DFT results

| compound | symmetry | case | method | calculated electronic band gap [eV] |
|---|---|---|---|---|
| orthorhombic KLaHf2O6 | Imm2 | (100) face, 11.7 Å slab | HSEsol | 5.24 |